Calculated properties

SrPdTe (strontium palladium telluride) (space group #109)
functional: HSE06
calculated E_gap: 0.6 eV

In₂F₃ (indium fluoride) (space group #12)
functional: HSE06
calculated E_gap: 1.7 eV

SnHf₂GeO₈ (space group #65)
functional: GW (G0W0 from r2SCAN)
calculated E_gap: 4.0 eV

LiTlTiF₆ (lithium thallium titanium fluoride) (space group #149)
functional: PBEsol
calculated E_gap: 3.4 eV

alpha-tin (space group #227)
functional: HSE12s
calculated E_gap: 0.0 eV
experiment: band gap 0.0 eV (α, 300 K)

Ca2Ni2O5 (space group P4/mmm), +1.2% biaxial strain in the (110) plane
functional: HSEsol
remark: doubtful
calculated E_gap: 0.8 eV

C6H4ClNO2 (space group P-1)
functional: HSE06+D3
calculated E_gap: 4.5 eV

Mg-Sc-Cu compound Mg₂Sc₂Cu (space group #139)
functional: r²SCAN
calculated E_gap: 0.0 eV

C17H22B10 (space group P-1), at 1 GPa
functional: AK13
calculated E_gap: 2.1 eV

Ga₅InTe₃Se₃ (space group #8), under 1.5 GPa pressure
functional: HSE06+D3(BJ)
calculated E_gap: 1.6 eV

CaIrO3-type aluminum oxide, under 1.5 GPa pressure
functional: HSE06
calculated E_gap: 6.6 eV
experiment: Al2O3 (phase not stated) at ambient pressure: band gap 8.8 eV

Rb₂NiH₄ (rubidium nickel hydride) (space group #139)
functional: DD-r2SCANH
calculated E_gap: 4.7 eV

Ti-Co-Al compound Ti₂Co₄Al₃ (space group #164)
functional: PBEsol+DMFT
calculated E_gap: 0.0 eV

Si₇Ge₂Sn₅ (space group #160), under 4 GPa pressure
functional: HSE06
calculated E_gap: 0.5 eV

Fe-Co compound Fe₆Co (space group #166), under 4.5 GPa pressure
functional: HSE06
calculated E_gap: 0.0 eV

Hf-Fe-Rh compound Hf₃FeRh₂ (space group #123), +2.4% equibiaxial strain in (001), other strain components zero
functional: PBEsol
calculated E_gap: 0.0 eV

Sn₆AuAg₂Ni₃Pd₃ (space group #146), (101̄0)-plane biaxial strain: +2%
functional: HSE06
calculated E_gap: 0.0 eV

AlSe₂ (aluminum selenide) (space group #2)
functional: HSE12s
calculated E_gap: 1.8 eV

scheelite-type yttrium orthovanadate, (100)-plane biaxial strain: +1.2%
functional: RS-DDH
calculated E_gap: 4.8 eV
experiment: unstrained YVO4 (I41/amd): band gap 3.8 eV

In2GaBAs4 (space group I-42m)
functional: r²SCAN
calculated E_gap: 0.3 eV

Cs₂KVBr₆ (cesium potassium vanadium bromide) (space group #225), at the lattice parameters of Cs₂KVCl₆
functional: r²SCAN
calculated E_gap: 0.0 eV

In₃Ag₂Co₂Sb₃ (indium silver cobalt antimonide) (space group #156), at the lattice parameters of In₃Cu₂Co₂Sb₃
functional: HSEsol
calculated E_gap: 0.0 eV

Ag-Zn compound Ag₉Zn (space group #83)
functional: PBEsol
calculated E_gap: 0.0 eV

Rh-Cu-Ag compound Rh₃Cu₂Ag₂ (space group #63)
functional: PBEsol
calculated E_gap: 0.0 eV

Y₂RePt₃Si₄ (yttrium rhenium platinum silicide) (space group #115), (001)-plane biaxial strain: +3%
functional: HSE06
calculated E_gap: 0.0 eV

wurtzite boron phosphide (space group #186), [11̄00]–[112̄0] shear strain: +6.75%
functional: PBE0-1/3
calculated E_gap: 2.1 eV
experiment: unstrained BP (adamantine, F-43m): band gap 2.0 eV (300 K)

Zr-Hg-Al compound Zr₂HgAl (space group #123)
functional: LAK
calculated E_gap: 0.0 eV

Ti₃Ge₂SiN₈ (space group #160)
functional: HSE06
calculated E_gap: 0.6 eV

Ca₂PtO₄ (calcium platinum oxide) (space group #65), under 6 GPa pressure
functional: DD-PBE0
calculated E_gap: 3.7 eV

LiVTe2 (space group P-3m1)
functional: MGGAC
calculated E_gap: 0.0 eV

CaIn2BaCl6 (space group R3)
functional: LDA
calculated E_gap: 3.6 eV

WPd8 (space group I4/mmm)
functional: HSE06
calculated E_gap: 0.0 eV